{"formula": "GaCu2La2", "sg": "Immm", "xc": "GGA-PBEsol", "ΔHf [eV per atom]": -0.32}
{"formula": "In3GaSe3S", "case": "sheet", "xc": "GGA-PBEsol", "remark": "doubtful", "VBM depth below vacuum [eV]": 5.92}
{"formula": "Zn6S5Se", "sg": "C2", "xc": "PET-OMat-S (machine-learned potential)", "ΔHf [eV per atom]": -0.80}
{"formula": "NbTa2Hf3C6", "sg": "P-1", "case": "B_C (next to 3 Hf, 2 Nb and 1 Ta), site fraction 1/12", "xc": "GGA-PBEsol", "energy of substitution [eV]": 0.52}
{"formula": "NaK2SbO4", "sg": "I-4", "case": "Vac_K^{×} (site 2 of 2), 32-atom supercell", "xc": "r²SCAN+D3(BJ)", "theoretical widest band gap in the vicinity of the Fermi level [eV]": 3.345, "theoretical E_gap (HOMO-LUMO) [eV]": 0.000}
{"formula": "Cu7Ni2", "sg": "P-31m", "case": "Ni_Cu^{×} (next to 6 Cu and 6 Ni), 27-atom supercell", "xc": "r2SCAN meta-GGA", "DOS within ~0.4 eV of EF [states/eV per atom]": 0.584}
{"formula": "Ni5Pd2Co2(100) slab", "sg": "C2/m", "case": "thickness t = 5.1 Å", "xc": "GGA-PBEsol", "magnetic moment [μ_B/atom]": 0.94}
{"formula": "Al9CuNiPt4", "sg": "P1", "case": "Vac_Al^{×} (site 5 of 9), pure-element reservoirs, 45-atom supercell", "xc": "HSE06 hybrid DFT", "remark": "doubtful: it includes the strain energy of another functional's geometry", "energy of formation [eV]": 2.63}
{"formula": "CsCl-type RuTi(110) slab", "case": "thickness t = 10.8 Å", "xc": "BLYP", "remark": "doubtful: it includes the strain energy of another functional's geometry", "surface energy γ [J/m2]": 1.92}
{"formula": "post-perovskite ZnNaF3", "case": "Vac_F^{×} (site 2 of 2), 30-atom supercell", "xc": "GGA-PBEsol", "total magnetic moment per cell [μB]": 0.926, "highest spin magnetic moment among all atomic sites [μB]": 0.129}
{"formula": "Ga2Ni4Zr3HfSb2", "sg": "C2", "xc": "r2SCAN meta-GGA", "volume [Å³/atom]": 17.9}
{"formula": "Nb2O3", "sg": "C2/c", "case": "Ta_Nb, 25% Ta doping", "xc": "r²SCAN+SOC", "DOS within ~0.4 eV of EF [states/eV per atom]": 0.236}
{"formula": "PbTiO3", "sg": "P21/m", "case": "Sb substituting for Pb, 1 in 6", "xc": "GGA-PBEsol", "remark": "doubtful: the moment doesn't fit the electron count, so bands are partly filled on this k-mesh", "total magnetic moment per cell [μB]": 0.710, "highest spin magnetic moment among all atomic sites [μB]": 0.116}
{"formula": "MoAl", "sg": "Fd-3m", "case": "(001) surface, 4.6 Å film", "xc": "GGA-PBEsol", "WF [eV]": 4.09}
{"formula": "Rb2KTa2NbO9", "sg": "P3m1", "xc": "GGA-PBEsol", "remark": "doubtful", "direction-averaged hole mass mh (harmonic mean) [m_e]": 1.455}
{"formula": "TiSe2O6", "sg": "R3", "case": "Sc_Ti, site fraction 1/4", "xc": "rVV10", "energy of substitution [eV]": 0.50}
{"formula": "CuCoCa2N2", "sg": "Pmmm", "case": "Ir_Co, site fraction 1/4", "xc": "r²SCAN+rVV10", "total magnetic moment per cell [μB]": 0.029, "highest spin magnetic moment among all atomic sites [μB]": 1.522}
{"formula": "cubic NbC", "case": "Ba_Nb, site fraction 1/16", "xc": "DFT-LDA", "DOS within ~0.4 eV of EF [states/eV per atom]": 0.376}
{"formula": "Yb2OS2(010) slab", "sg": "P2_1/c", "case": "thickness t = 6.7 Å", "xc": "GAM", "remark": "4f levels left out", "VBM depth below vacuum [eV]": 5.97}
{"formula": "Al5Ga5CdO16", "sg": "Cm", "case": "Vac_Ga^{×} (site 1 of 4), pure-element reservoirs, 27-atom supercell", "xc": "MACE-MPA-0 (machine-learned potential)", "energy of formation [eV]": 8.73}
{"formula": "SrSbO2Cl(010) slab", "sg": "P2_1/m", "case": "thickness t = 8.3 Å", "xc": "HSE06 hybrid DFT", "electron affinity [eV]": 1.85}
{"formula": "Bi2U", "sg": "P4/nmm", "case": "Mg_Bi (5-fold site), 25% Mg doping", "xc": "HSE06 hybrid DFT", "remark": "not the ground state", "DOS within ~0.4 eV of EF [states/eV per atom]": 0.569, "degree of spin polarisation around EF [%]": 51.62, "total magnetic moment per cell [μB]": 5.98, "highest spin magnetic moment among all atomic sites [μB]": 2.801}
{"formula": "hexagonal Ti5Si3", "case": "Sb_Si, site fraction 1/18", "xc": "HSE06 hybrid DFT", "DOS within ~0.4 eV of EF [states/eV per atom]": 0.425}
{"formula": "Al4Ca(100) slab", "sg": "I4/mmm", "case": "thickness t = 10.7 Å", "xc": "GGA-PBEsol", "WF [eV]": 3.89}
{"formula": "hexagonal GeSb4Te7", "sg": "P-3m1", "case": "Pt_Sb (site 1 of 2), site fraction 1/16", "xc": "mBEEF", "remark": "doubtful: it includes the strain energy of another functional's geometry", "energy of substitution [eV]": 0.24}
{"formula": "BaRuIn3", "sg": "Pm-3m", "xc": "HSE06 hybrid DFT", "DOS within ~0.4 eV of EF [states/eV per atom]": 0.463}
{"formula": "NiPdCo3", "sg": "Cmcm", "xc": "EAM (force field)", "remark": "without LO-TO splitting", "top zone-centre optical mode [cm^-1]": 294}
{"formula": "Pb4S2SeTe", "sg": "R-3m", "xc": "HSE06 hybrid DFT", "lattice parameter along the a axis [angstrom]": 4.350, "c-axis length [angstrom]": 42.65, "calculated density [g/cc]": 7.838, "mean distance to the closest neighbouring atom [angstrom]": 3.042, "shortest nearest-neighbor distance [angstrom]": 3.003}
{"formula": "SnLaSe(100) slab", "sg": "P4/nmm", "case": "thickness t = 8.4 Å", "xc": "HSE06 hybrid DFT", "remark": "doubtful: it includes the strain energy of another functional's geometry", "surface energy γ [J/m2]": 0.81}
{"formula": "AlCo2Si2", "sg": "P-3m1", "case": "Mn_Co, site fraction 1/12", "xc": "AM05", "DOS within ~0.4 eV of EF [states/eV per atom]": 0.449}
{"formula": "Pd2La2Ge(100) slab", "sg": "P4/mbm", "case": "thickness t = 11.3 Å", "xc": "r2SCAN meta-GGA", "surface energy γ [J/m2]": 1.02}
{"formula": "Al4Co8ScZr3", "sg": "Pm-3m", "xc": "r2SCAN meta-GGA", "ΘD (elastic) [K]": 476.7}